Calculated properties

We ran r2SCAN on thallium(I) tungstate [P$\bar{3}$m1] and found that its volume is 20.0 A^3/atom.
We ran r²SCAN+rVV10 on SrGaGeH [P3m1] and found that its total magnetic moment per atom is 0.00 μ_B/atom.
When FeSi$_{31}$ [I$\bar{4}$3m] is calculated with r2SCAN, the total magnetic moment per atom is 0.12 μ_B/atom.
When Ca15CuS16 [I4/mmm] is calculated with r2SCAN, the crystallographic density D$_{x}$ is 2.69 g/cm³, the formation energy ΔE$_{cp}$ relative to the most competing phases is 54 meV/atom and the crystal binding energy relative to isolated atoms is 4.85 eV atom⁻¹.